First-principles data

| compound | space group | theory | remark | result |
|---|---|---|---|---|
| CaMg2PAs | P3m1 | DFT (PBEsol) | - | elastic constant C13 28.97 GPa; elastic constant C33 93.51 GPa; elastic constant C44 45.38 GPa; Poisson's ratio (Hill average) 0.211; longitudinal speed of sound in a polycrystal 6.145 km/s; transverse speed of sound in a polycrystal 3.717 km/s |
| trigonal CrTi₂SiC₄ | P3m1, No. 156 | DFT-LDA | - | largest spin moment on one atom 1.450 μB |
| tetragonal SiS₂ | I-42d, No. 122 | DFT (PBEsol) | - | elastic constant C44 32.62 GPa; Poisson's ratio (Hill average) 0.211; longitudinal speed of sound in a polycrystal 4.739 km/s; transverse speed of sound in a polycrystal 2.869 km/s; elastic Debye temperature 338.7 K |
| trigonal Li₂PbF₆ | P-31m, No. 162 | vdW-DF2 | without LO-TO splitting | top optical phonon 453 cm⁻¹ |
| trigonal Ga₆PSb₅ | P3m1, No. 156 | DFT (PBEsol) | - | energy of formation -0.1 eV per atom |
| monoclinic HfZrTiS₂Se₄ | Cm, No. 8 | optPBE-vdW | - | energy of formation -1.4 eV per atom |
| orthorhombic TiFeO₃ | Amm2, No. 38 | AM05 | - | net moment 0.8 μB per atom |
| CaHfBi2 | C2/m | PET-OMAD-S (machine-learned potential) | - | highest zone-centre vibration of the computed cell 175.8 cm⁻¹ |